At the DFT-r2SCAN level, a CaNbIr2Al(100) slab (I-4m2, No. 119) (6.2 Å thin film) shows a mean nearest-neighbour (NN) spacing of 2.603 Å, a separation of the film's two opposite outermost atomic planes of 4.115 Å and a smallest interatomic separation of 2.437 Å. According to DFT-r2SCAN, a Zr2IrZn(010) slab (P21/m, No. 11) (6.5 Å thin film) has a mean nearest-neighbour (NN) spacing of 2.680 Å, a separation of the film's two opposite outermost atomic planes of 4.791 Å and a smallest interatomic separation of 2.595 Å. According to DFT-r2SCAN, a SrSn2As2(11-20) slab (R-3m, No. 166) (8.4 Å thin film) has a mean nearest-neighbour (NN) spacing of 2.760 Å, a separation of the film's two opposite outermost atomic planes of 6.388 Å and a smallest interatomic separation of 2.650 Å. According to DFT-r2SCAN, a BaCaZn(101) slab (P4/nmm, No. 129) (11.1 Å thin film) has a mean nearest-neighbour (NN) spacing of 3.217 Å, a separation of the film's two opposite outermost atomic planes of 9.847 Å and a smallest interatomic separation of 2.969 Å. According to DFT-r2SCAN, a ZrTiGe(10-10) slab (P-62m, No. 189) (6.1 Å thin film) has a mean nearest-neighbour (NN) spacing of 2.677 Å, a separation of the film's two opposite outermost atomic planes of 4.673 Å and a smallest interatomic separation of 2.575 Å. According to DFT-r2SCAN, a Ti2In2N(10-11) slab (R-3m, No. 166) (10.8 Å thin film) has a mean nearest-neighbour (NN) spacing of 2.398 Å, a separation of the film's two opposite outermost atomic planes of 10.28 Å and a smallest interatomic separation of 1.999 Å. At the DFT-PBEsol level, a (110) thin film of CdSiSb2 (slab thickness of about 9 Å, indexed in the ordered cell, Sb atoms nearest the surface replaced with P) shows a mean nearest-neighbour (NN) spacing of 2.476 Å, a height difference Δz between the highest and lowest atoms of 6.997 Å and a minimum distance d_min from a substitution site to any atom in the rest of the slab of 2.161 Å. At the DFT-r2SCAN level, a LaAlGe2(001) slab (Cmcm, No. 63) (11.8 Å thin film) shows a mean nearest-neighbour (NN) spacing of 2.685 Å, a separation of the film's two opposite outermost atomic planes of 9.880 Å and a smallest interatomic separation of 2.455 Å. According to DFT-r2SCAN, an Y2PtIn(110) slab (P4/mmm, No. 123) (12.5 Å thin film) has a mean nearest-neighbour (NN) spacing of 2.992 Å, a separation of the film's two opposite outermost atomic planes of 10.04 Å and a smallest interatomic separation of 2.798 Å. At the DFT-r2SCAN level, the (111) surface of CoPt3 (Pm-3m) (4.4 Å film) shows a mean nearest-neighbour (NN) spacing of 2.641 Å, a separation of the film's two opposite outermost atomic planes of 2.250 Å and a smallest interatomic separation of 2.641 Å. According to DFT-r2SCAN, a lanthanum titanium trioxide(100) slab (C2/m, No. 12) (13.1 Å thin film) has a mean nearest-neighbour (NN) spacing of 2.012 Å, a separation of the film's two opposite outermost atomic planes of 11.19 Å and a smallest interatomic separation of 1.846 Å. At the DFT-HSE06 level, an YAgSe2(001) slab (P212121, No. 19) (20.4 Å thin film) shows a mean nearest-neighbour (NN) spacing of 2.691 Å, a separation of the film's two opposite outermost atomic planes of 20.24 Å and a smallest interatomic separation of 2.522 Å. At the DFT-r2SCAN level, a Pd5Cu2Sb(100) slab (I4/mmm, No. 139) (10.1 Å thin film) shows a mean nearest-neighbour (NN) spacing of 2.608 Å, a separation of the film's two opposite outermost atomic planes of 8.110 Å and a smallest interatomic separation of 2.537 Å. According to r2SCAN+rVV10, a sheet of CoSb2O3Br2 (P-1) (1 layer) (remark: not the ground state) has a mean nearest-neighbour (NN) spacing of 2.159 Å, a height difference Δz between the highest and lowest atoms of 5.932 Å, a lattice parameter along the a axis of 5.177 Å and a b-axis lattice constant of 8.117 Å. According to DFT-r2SCAN, a Sr2Cu(101) slab (I4/mcm, No. 140) (5.1 Å thin film) has a mean nearest-neighbour (NN) spacing of 2.832 Å, a separation of the film's two opposite outermost atomic planes of 3.502 Å and a smallest interatomic separation of 2.434 Å. At the DFT-r2SCAN level, the (110) surface of Sc4Rh3Cu (P4/mmm) (4.5 Å film) shows a mean nearest-neighbour (NN) spacing of 2.614 Å, a separation of the film's two opposite outermost atomic planes of 2.342 Å and a smallest interatomic separation of 2.584 Å.